{"compound": "tetragonal B3 C1 Ni8", "space_group": "P422, no. 89", "method": "PET-OMat-S (machine-learned potential)", "remark": "doubtful: the cell and its end members may not have kept one structure", "energy of mixing from Ni2B and Ni2C in the I4/mcm structure [meV/atom]": 10.40}